{"formula": "Pb2Sn2SeTe3", "sg": "R3m", "xc": "r2SCAN", "heat of formation [eV/atom]": -0.42}
{"formula": "Sc4HfRu", "sg": "P4/mmm", "xc": "r²SCAN+SOC", "remark": "doubtful: it includes the strain energy of another functional's geometry", "heat of formation [eV/atom]": -0.24}
{"formula": "TiCu2Ni3", "sg": "Imm2", "xc": "PBEsol", "heat of formation [eV/atom]": -0.15}
{"formula": "ScGeNbO6", "sg": "P42nm", "xc": "PBEsol", "heat of formation [eV/atom]": -2.63}
{"formula": "Sc6As3Sb2Bi", "sg": "C2/m", "xc": "SCAN", "remark": "doubtful: it includes the strain energy of another functional's geometry", "heat of formation [eV/atom]": -1.24}
{"formula": "Si4C3Ge", "sg": "Pmc21", "xc": "r²SCAN+SOC", "remark": "doubtful: it includes the strain energy of another functional's geometry", "heat of formation [eV/atom]": 0.02}
{"formula": "LiBaBiI3Cl3", "sg": "P1", "xc": "PBEsol", "heat of formation [eV/atom]": -1.49}
{"formula": "IrRh2Co3Ni2", "sg": "C2/m", "xc": "LDA", "remark": "doubtful: it includes the strain energy of another functional's geometry", "heat of formation [eV/atom]": 0.12}
{"formula": "Zr2TiGa2", "sg": "P4/mbm", "xc": "r2SCAN", "heat of formation [eV/atom]": -0.62}
{"formula": "ZrCuSi2", "sg": "P4/nmm", "xc": "PET-OMAD-S (machine-learned potential)", "heat of formation [eV/atom]": -0.62}
{"formula": "Ti2ZrMoSe7Te", "sg": "Pm", "xc": "LDA", "remark": "doubtful: it includes the strain energy of another functional's geometry", "heat of formation [eV/atom]": -0.91}
{"formula": "Fe2Pt5Ni3", "sg": "P4/mmm", "xc": "r2SCAN", "heat of formation [eV/atom]": -0.21}
{"formula": "CuZn2Al", "sg": "Pmmn", "xc": "MACE-MPA-0 (machine-learned potential)", "heat of formation [eV/atom]": -0.05}
{"formula": "Rb2PdSSe", "sg": "Cmc21", "xc": "r2SCAN", "heat of formation [eV/atom]": -1.03}
{"formula": "Fe3Co2Pt4Ni", "sg": "Pmm2", "xc": "MACE-MPA-0 (machine-learned potential)", "heat of formation [eV/atom]": -0.14}
{"formula": "Ti5GaSb2", "sg": "I4/mcm", "xc": "PET-OMat-S (machine-learned potential)", "heat of formation [eV/atom]": -0.53}
{"formula": "LaPtSiGe", "sg": "Amm2", "xc": "rev-vdW-DF2", "remark": "doubtful: it includes the strain energy of another functional's geometry", "heat of formation [eV/atom]": -0.98}
{"formula": "TaAs", "sg": "Cmcm", "xc": "HSE06", "remark": "doubtful: it includes the strain energy of another functional's geometry", "heat of formation [eV/atom]": -0.62}
{"formula": "Tl2Po", "sg": "P3", "xc": "HSE06", "remark": "doubtful: it includes the strain energy of another functional's geometry", "heat of formation [eV/atom]": -0.25}
{"formula": "Pt2Pd2Sn", "sg": "C2/m", "xc": "r²SCAN+SOC", "remark": "doubtful: it includes the strain energy of another functional's geometry", "heat of formation [eV/atom]": -0.32}
{"formula": "ScRhPtZn", "sg": "F-43m", "xc": "LDA", "remark": "doubtful: it includes the strain energy of another functional's geometry", "heat of formation [eV/atom]": -0.89}
{"formula": "Ga4SiGeSe2", "sg": "I-4", "xc": "MACE-MPA-0 (machine-learned potential)", "heat of formation [eV/atom]": -0.23}
{"formula": "ZrTiTe3", "sg": "P21/m", "xc": "vdW-DF3-opt2", "remark": "doubtful: it includes the strain energy of another functional's geometry", "heat of formation [eV/atom]": -0.83}
{"formula": "MgMnGe", "sg": "P4/nmm", "xc": "LDA", "remark": "doubtful: it includes the strain energy of another functional's geometry", "heat of formation [eV/atom]": -0.18}
{"formula": "Hf4ZrS8Te2", "sg": "C2/m", "case": "2D sheet, 1-layer", "xc": "r²SCAN+D3(BJ)", "heat of formation [eV/atom]": -1.62}
{"formula": "Sc2Ag2C", "sg": "R-3m", "xc": "PBEsol", "heat of formation [eV/atom]": -0.32}
{"formula": "Au4Ag4Sn", "sg": "I4/mmm", "xc": "PBEsol", "heat of formation [eV/atom]": -0.07}
{"formula": "In4Pb3GeTe4", "sg": "Pm", "xc": "r2SCAN", "remark": "doubtful: it includes the strain energy of another functional's geometry", "heat of formation [eV/atom]": -0.22}
{"formula": "Cu2HgSiSeTe3", "sg": "Cm", "xc": "OFR2", "remark": "doubtful: it includes the strain energy of another functional's geometry", "heat of formation [eV/atom]": -0.16}
{"formula": "KIBr", "sg": "C2/m", "xc": "WC", "heat of formation [eV/atom]": -1.40}
{"formula": "AgCdHgAlTe4", "sg": "I-4", "xc": "r2SCAN", "heat of formation [eV/atom]": -0.41}
{"formula": "MgTi2Mo", "sg": "P4/mmm", "xc": "r2SCAN", "heat of formation [eV/atom]": -0.03}